Calculated properties

Tl4Se3S [Fmm2] | rev-vdW-DF2 | volume per atom: 29 Å³ per atom
rhombohedral KO2Sc [R-3m] | r²SCAN (remark: doubtful: it includes the strain energy of another functional's geometry) | formation enthalpy: -3.1 eV/atom
InAlSbAs [P3m1], Cd substituting for In (next to 3 As and 1 Sb), 1 in 9 | DFT-LDA | theoretical electronic gap between occupied and empty levels: 0.000 eV
C38-type AlGeMn | GGA-PBEsol | density of states N(E) averaged over approximately E_F ± 0.4 eV: 0.499 states/eV per atom | spin polarization around the Fermi energy: -37.25 % | maximum spin magnetic moment on a single atom: 1.748 μB [experiment: ordered moment 1.7 μB (Cu2Sb type, for Mn, M(I) site)]